Calculated properties

At the r2SCAN shifted to the HSE06 gap level, Na₃P₄ (space group R3̄c) shows a n(E ⊥ c) at 589 nm of 3.05 and a RI at 589 nm (along c) of 2.54.
At the r2SCAN+rVV10 shifted to the HSE06 gap level, AuLiBr₄ (space group P2₁/c) shows an index of refraction for b-polarized light (589 nm) of 2.63, a n at 589 nm along the indicatrix axis 9° from the crystallographic c axis of 2.97 and an index of refraction at 589 nm approximately perpendicular to the bc-plane of 3.30.